- Ti3SeS5, ultrathin sheet: MS2 E_vac − E_VBM 5.64 eV
- MoWS4, sheet: HSE06@PBE E_vac − E_VBM 5.98 eV